First-principles data

crystal; system; functional; remark; result
bilayer of BiTeI (Te-Bi-I from the bottom) midway between AbC AcB and AbC BaC stacking; stacking written from the bottom layer up, anion sites capitalized; HSE06-D3(BJ) on r2SCAN+rVV10 geometries; "not checked against measurements; sensitive to the layer spacing, which this method didn't relax"; stacking energy with respect to AbC AcB 28.90 meV per unit cell
monolayer HfSSe on monolayer SnS2, Se-Hf-S from the bottom, in the stacking halfway between AbC AcB and AbC BaC; bottom-up stacking notation, uppercase anions, strained into a commensurate 1×1 cell; HSE06-D3(BJ) on r2SCAN+rVV10 geometries; "not checked against measurements; sensitive to the layer spacing, which this method didn't relax"; stacking energy with respect to AbC AcB 16.11 meV per unit cell
a bilayer of PtSSe (Se-Pt-S from the bottom) on HfS2 in AbC BaC stacking; sites lettered from the bottom, anions in capitals, strained to a common lattice; HSE06-D3(BJ) on r2SCAN+rVV10 geometries; "not checked against measurements; sensitive to the layer spacing, which this method didn't relax"; stacking energy with respect to AbC AcB 20.23 meV per unit cell
HfSSe (S-Hf-Se from the bottom) on HfSe2 bilayer in AbC CbA stacking; bottom-up stacking notation, uppercase anions, strained into a commensurate 1×1 cell; r2SCAN+rVV10; not checked against measurements; "stacking energy with respect to AbC AcB 64.42 meV per unit cell; vertical separation between the closest atomic planes of neighboring layers 3.657 Å; ΔV (top vacuum − bottom vacuum) -69.5 mV"
HfSe2 under SnSSe (Se-Sn-S from the bottom), AbC BaC-stacked bilayer; bottom-up stacking notation, uppercase anions, strained into a commensurate 1×1 cell; DFT (LDA); not checked against measurements; "stacking energy with respect to AbC AcB 22.71 meV per unit cell; vertical separation between the closest atomic planes of neighboring layers 3.005 Å; ΔV (top vacuum − bottom vacuum) -370.8 mV; interlayer shear mode frequency in the rigid-layer approximation 11.2 cm^-1; layer-breathing phonon frequency with the layers treated as rigid 29.6 cm^-1"
monolayer SnSSe on monolayer ZrS2, S-Sn-Se from the bottom, in the stacking halfway between AbC AcB and AbC BaC; bottom-up stacking notation, uppercase anions, strained into a commensurate 1×1 cell; rev-vdW-DF2; "not checked against measurements; sensitive to the choice of valence shells"; "stacking energy with respect to AbC AcB 19.80 meV per unit cell; vertical separation between the closest atomic planes of neighboring layers 3.060 Å"
180°-twisted CdCl2 bilayer with AbC CbA stacking; stacking written from the bottom layer up, anion sites capitalized; optB86b-vdW; not checked against measurements; "stacking energy with respect to AbC AcB 63.82 meV per unit cell; vertical separation between the closest atomic planes of neighboring layers 3.591 Å"
bilayer of PtSSe (S-Pt-Se from the bottom) midway between AbC AcB and AbC BaC stacking; stacking written from the bottom layer up, anion sites capitalized; optB86b-vdW; "not checked against measurements; sensitive to the choice of valence shells"; "stacking energy with respect to AbC AcB 21.79 meV per unit cell; vertical separation between the closest atomic planes of neighboring layers 2.950 Å"
antiparallel bilayer of CdI2-type PbCl2 in AbC CbA stacking; stacking written from the bottom layer up, anion sites capitalized; r2SCAN+rVV10; not checked against measurements; "stacking energy with respect to AbC AcB 93.48 meV per unit cell; vertical separation between the closest atomic planes of neighboring layers 3.690 Å"